DFT results

## Ti2NbGe6 (space group C222)
r2SCAN results
resistivity ρ at 300 K: 20.3 μΩ cm

## InSb3N2As2 (space group P3m1, no. 156)
PBEsol results
remark: doubtful: it relaxed to a cell whose proportions differ from the given one's by over 8%
ΔHf: 0.42 eV atom⁻¹

## ordered Mg0.5Hg0.5S (space group P3m1, no. 156)
LDA+SOC results
ΔHf: -0.89 eV atom⁻¹

## WRuNi2 (space group I-4m2, no. 119)
WC results
mean density of states in a window of roughly ±0.2 eV centred on EF: 0.891 states/eV per atom
average electron speed at the Fermi level: 2.792 10⁵ m/s

## ordered HgSn0.5Ge0.5P2 (space group I-4, no. 82), in the unit cell of Hg2SnSiP4
r2SCAN results
lowest optical phonon frequency at Γ (imaginary shown as negative): 36.32 cm⁻¹

## Li5AuCu4 (space group Cmmm, no. 65)
HSE06 results
bulk modulus B0: 46 GPa

## ordered Sc0.75Al0.25N (space group Pm-3m, no. 221), (001) in-plane biaxial strain of +4.5%
HSE12s results
calculated minimum direct band gap: 1.582 eV

## cuprite Cu2O
PBEsol results
lowest optical phonon frequency at Γ (imaginary shown as negative): 67.87 cm⁻¹

## Mg5Y (space group Cmmm, no. 65)
PBEsol results
lowest optical phonon frequency at Γ (imaginary shown as negative): 140.8 cm⁻¹

## RuW2N3 (space group Cm, no. 8), in the unit cell of TiW2N3
HSE06 results
calculated E_gap: 0.00 eV

## ZrV2N3 (space group R32, no. 155), in the unit cell of ZrNb2N3
HSE06 results
largest atomic spin magnetic moment: 1.828 Bohr magnetons

## Nb (space group Im-3m), +2% biaxial strain in the (001) plane
r2SCAN results
D_calc: 8.438 g/cc
average distance from each atom to its closest neighbor: 2.876 Å
shortest Nb nearest-neighbour distance: 2.876 Å
maximum distance from Nb to its first-shell neighbors: 2.876 Å
strain along the (001) plane normal: -2.381 %
expt.: unstrained Nb (Im-3m): density 8.57 g/cm³ (at STP)

## LaNaOSe (space group P4/nmm)
r2SCAN results
static dielectric constant ε0: 18.1

## BaNi2Al2 (space group C2/m, no. 12)
PBEsol results
mean density of states in a window of roughly ±0.2 eV centred on EF: 0.601 states/eV per atom
orientationally averaged unscreened plasma frequency: 3.838 eV
(ρλ)_avg over directions: 15.62 10⁻¹⁶ Ω m²

## ordered In0.75Ga0.25P0.5As0.5 (space group Amm2, no. 38), applied [100]–[010] shear of +1.12%
r2SCAN results
lowest optical phonon frequency at Γ (imaginary shown as negative): 47.18 cm⁻¹

## BaZnSi (space group P63/mmc)
HSE12s results
calculated E_gap: 0.00 eV